r2SCAN on r2SCAN+rVV10 geometries run on Si(100)-(2×1) with the dangling bond of every dimer atom saturated by one F, surface Si atom (bonded to 3 Si, and to C of the adsorbate; 1.4 Å below the adsorbate-free surface's top heavy atom) beside reacted AlMe2Cl (split into CH3AlClF (with F from the slab, on F) and CH3 (on Si)), surface coverage 0.85 nm⁻² (remark: other products may be lower) finished: initial-state Bader charge of Si (no core hole) = 0.89 e, final-state Bader charge of Si, including the core-hole charge = -0.68 e
r2SCAN on r2SCAN+rVV10 geometries run on α-cristobalite SiO2(101) with OSiMe3 and OH coverages of 2.4 and 2.4 nm⁻², surface Si atom (bonded to O and 2 C, and to O of the adsorbate; 1.3 Å below the adsorbate-free surface's top heavy atom) beside reacted H2O2 (split into CH4O (with CH3 from the slab, with no bond to the surface) and OH (on Si)), surface coverage 0.61 nm⁻² (remark: one of several forms of this termination; other products may be lower) finished: initial-state Bader charge of Si (no core hole) = 3.01 e, final-state Bader charge of Si, including the core-hole charge = 2.59 e